When Re3S3SeTe2 (space group Cm) is calculated with LDA, the net magnetic moment μ is 0.07 μB per atom.
We ran WC on L12 PtNi3 (space group Pm-3m) (+2% biaxial strain in the (111) plane) and found that its net magnetic moment μ is 0.60 μB per atom. In experiments on unstrained PtNi3 (Cu3Au type (L1_2), ordered, Pm-3m), the saturation moment per atom is 0.38 μB (annealed, ordered; extrapolated to 0 K).
We ran r2SCAN on Al2CoPd6 (space group Fmmm) ((001)-plane biaxial strain: -2%) (remark: doubtful: the cells may be in different spin or electronic states, so their differences needn't come from the stated change) and found that its net magnetic moment μ is 0.28 μB per atom.
We ran optPBE-vdW on Pd2GdSi2 (space group I4/mmm) (uniaxial [001] strain of -3%) and found that its net magnetic moment μ is 1.41 μB per atom.
We ran r2SCAN on VO (space group P-62m) (on the lattice of TiO) (remark: doubtful) and found that its net magnetic moment μ is 0.29 μB per atom.
We ran vdW-DF2 on Zn8NbMn3 (space group P3m1) (pressure: 15 GPa) (remark: doubtful: the result may owe much to the strain of another method's geometry) and found that its net magnetic moment μ is 0.50 μB per atom.
When Cu3Au-type Mn3Ge ((111)-plane biaxial strain: +1.6%) is calculated with WC, the net magnetic moment μ is 1.79 μB per atom. Experiment gives unstrained Mn3Ge (D0_22, I4/mmm) a saturation moment per atom of 0.23 μB (298 K, composition Mn3.4Ge).
We ran HSE06 on Pt2Co4Fe2Mn (space group P3m1) (+2% biaxial (0001) strain at constant perpendicular cell length) (remark: doubtful: the cells may be in different spin or electronic states, so their differences needn't come from the stated change) and found that its net magnetic moment μ is 2.12 μB per atom.
We ran WC on CoP2O6 (space group P-31m) (on the lattice of CoAs2O6) and found that its net magnetic moment μ is 0.33 μB per atom.
When Al2Fe3Mn (space group Cmmm) (pressure: 8 GPa) is calculated with PBEsol, the net magnetic moment μ is 0.24 μB per atom.
We ran PBEsol on Co6MnTi (space group P4/mmm) ((001)-plane biaxial strain: +1.5%) (remark: doubtful) and found that its net magnetic moment μ is 0.28 μB per atom.
When Re3VTe8 (space group R-3m) (lattice parameters set to VMn3Te8 values) is calculated with HSE06, the net magnetic moment μ is 0.37 μB per atom.
We ran PBEsol+SOC on AgNi4La (space group F-43m) (lattice parameters set to LaPt4Ag values) and found that its net magnetic moment μ is 0.22 μB per atom.
When TiV2Ag2Se6 (space group P-31m) is calculated with PBEsol, the net magnetic moment μ is 0.34 μB per atom.
We ran PBEsol on CoFeLa2O6 (space group R-3) (uniaxial [0001] strain of -1.5%) and found that its net magnetic moment μ is 0.50 μB per atom.
When CrCsP2S7 (space group C2) is calculated with r2SCAN, the net magnetic moment μ is 0.27 μB per atom.